Computed values

formula & space group & system & theory & remark & result \\
\hline
monoclinic PtIn5 & No. 12 & In-site Sn (site 3 of 4), 1 of 20 replaced & r²SCAN & - & near-Fermi-level density of states (DOS, window half-width ≈ 0.4 eV) 0.258 states/eV per atom \\
triclinic bismuth diselenide & No. 2 & Bi-site Si, 1 of 12 replaced & r2SCAN+D3(BJ) & doubtful: it includes the strain energy of another functional's geometry & substitution energy 1.42 eV \\